Cl2F2InRb (No. 123), on the lattice of CsInF2Cl2 | RS-DDH | onset of strong absorption (10 per μm): 7.611 eV | reflectance at 589 nm: 3.945 % | refractive index at 589 nm: 1.496 | extinction coefficient at 589 nm: 0.000 | refractive index at 193 nm: 1.642 | extinction coefficient at 193 nm: 0.000
AlMg2NbO6 (No. 225) | HSE06 | onset of strong absorption (10 per μm): 5.088 eV | reflectance at 589 nm: 11.31 % | refractive index at 589 nm: 2.013 | extinction coefficient at 589 nm: 0.000 | refractive index at 193 nm: 2.468 | extinction coefficient at 193 nm: 1.458
LaAgF4 (P4/mmm) | r2SCAN | onset of strong absorption (10 per μm): 6.433 eV | reflectance at 589 nm: 5.701 % | refractive index at 589 nm: 1.627 | extinction coefficient at 589 nm: 0.000 | refractive index at 193 nm: 1.879 | extinction coefficient at 193 nm: 0.148
O8Pb6Si (No. 216), on the lattice of Sn6SiO8 | LAK | onset of strong absorption (10 per μm): 3.466 eV | reflectance at 589 nm: 16.36 % | refractive index at 589 nm: 2.358 | extinction coefficient at 589 nm: 0.000 | refractive index at 193 nm: 1.605 | extinction coefficient at 193 nm: 1.598
Ba2MgSe3 (No. 71) | HSE06 | onset of strong absorption (10 per μm): 3.559 eV | reflectance at 589 nm: 17.23 % | refractive index at 589 nm: 2.419 | extinction coefficient at 589 nm: 0.000 | refractive index at 193 nm: 2.690 | extinction coefficient at 193 nm: 1.562
HgMg5O6 (No. 187) | HSE06 | onset of strong absorption (10 per μm): 5.702 eV | reflectance at 589 nm: 6.909 % | refractive index at 589 nm: 1.702 | extinction coefficient at 589 nm: 0.113 | refractive index at 193 nm: 1.837 | extinction coefficient at 193 nm: 0.284
Li2TiF6 (Fm-3m) | B3PW91 | onset of strong absorption (10 per μm): 7.537 eV | reflectance at 589 nm: 3.980 % | refractive index at 589 nm: 1.498 | extinction coefficient at 589 nm: 0.000 | refractive index at 193 nm: 1.721 | extinction coefficient at 193 nm: 0.000
AsKS2 (No. 164) | HSE06 | onset of strong absorption (10 per μm): 2.478 eV | reflectance at 589 nm: 31.17 % | refractive index at 589 nm: 3.528 | extinction coefficient at 589 nm: 0.001 | refractive index at 193 nm: 0.939 | extinction coefficient at 193 nm: 2.410
IrNaO6Rb2 (No. 225) | GW (G0W0@r2SCAN) | onset of strong absorption (10 per μm): 2.530 eV | reflectance at 589 nm: 28.22 % | refractive index at 589 nm: 3.261 | extinction coefficient at 589 nm: 0.130 | refractive index at 193 nm: 1.544 | extinction coefficient at 193 nm: 0.001
BeTe (P42/mnm) | TM | onset of strong absorption (10 per μm): 3.708 eV | reflectance at 589 nm: 24.31 % | refractive index at 589 nm: 2.946 | extinction coefficient at 589 nm: 0.000 | refractive index at 193 nm: 1.583 | extinction coefficient at 193 nm: 2.756 [experiment: BeTe (F-43m): refractive index 2.65 (at 589 nm)]
IO3Rb (No. 31), on the lattice of CsIO3 | evGW0@r2SCAN | onset of strong absorption (10 per μm): 5.322 eV | reflectance at 589 nm: 9.001 % | refractive index at 589 nm: 1.857 | extinction coefficient at 589 nm: 0.000 | refractive index at 193 nm: 2.157 | extinction coefficient at 193 nm: 0.811
KS2Y (No. 164), on the lattice of KBiS2 | HSE06 | onset of strong absorption (10 per μm): 4.331 eV | reflectance at 589 nm: 13.49 % | refractive index at 589 nm: 2.161 | extinction coefficient at 589 nm: 0.000 | refractive index at 193 nm: 2.511 | extinction coefficient at 193 nm: 0.790